[MACE-MPA-0 (machine-learned potential)] Ag2GeMgSe4 (space group Ama2, no. 40): highest zone-centre vibration of the computed cell = 283.0 cm⁻¹, energy relative to the I-42m order = 90.00 meV/atom
[PET-OMAD-S (machine-learned potential)] Al5As7Ga3P (space group Pm, no. 6): volume = 22.5 Å³/atom
[DFT-HSE06] C8Cr3Hf2Ta3 (space group P2/m, no. 10), +4.5% strain along the [001] axis, no transverse cell relaxation: theoretical band gap = 0.00 eV
[DFT-HSE06] MgPb3S2SeTe (space group I4mm, no. 107), +0.8% uniaxial deformation along [110]: theoretical smallest direct gap = 1.261 eV, median energy of the optical transitions = 3.611 eV
[DFT-r2SCAN] Co3Nb2 (space group I4/mmm, no. 139) (remark: doubtful: a missing or small moment may come from starting with too little spin, or none): density of states within about 0.2 eV of the Fermi level = 0.851 states/eV per atom
[DFT-PBEsol] UCoSb2 (space group P4/nmm) (remark: not the ground state): volume = 20.2 Å³/atom
[GW (G₀W₀@PBEsol)] WMoAs2Br2 (space group P3m1), +2% biaxial strain in the (0001) plane: theoretical smallest direct gap = 1.145 eV
[MACE-MPA-0 (machine-learned potential)] Bi2CoFeO8 (space group Cmmm, no. 65), biaxial ε_∥ = +1.5%, (100) plane: volume = 12.7 Å³/atom
[DFT-r2SCAN] LiAs3O8 (space group C2/m), -3% biaxial strain in the (001) plane: volume = 11.1 Å³/atom
[DFT (LDA)] SnTi3 (space group Pm-3m, no. 221), biaxial ε_∥ = +2.4%, (110) plane: volume = 17.4 Å³/atom
[DFT-PBEsol] HfO6PtSr2 (space group Fm-3m, no. 225), under an applied pressure of 10 GPa: theoretical smallest direct gap = 2.241 eV
[DFT-HSE06] ordered Zr0.75Ti0.25As (space group P3m1, no. 156), under an applied pressure of 5 GPa: theoretical band gap = 0.00 eV
[HISS] B3Cr5 (space group I4/mcm, no. 140), biaxial ε_∥ = -1.5%, (001) plane: density of states within about 0.4 eV of the Fermi level = 0.448 states/eV per atom, energy relative to the unstrained cell = 8.723 meV/atom, mean in-plane stress, positive in tension = -11.01 GPa
[rVV10] COTe (space group R3m), +2% uniaxial strain along [11-20] (remark: doubtful): mean electron mass = 0.95 m_e
[DFT-r2SCAN] LaY3Zn3Ga (space group R3m), R3m order with 50% unlike pairs: lattice constant a = 5.106 Å, lattice constant c = 25.19 Å, density = 5.881 g/cm³, mean distance to the nearest neighbour = 3.095 Å
[optB88-vdW+U] CrF2MnO2 (space group Cmmm, no. 65): net moment = 1.17 μB/atom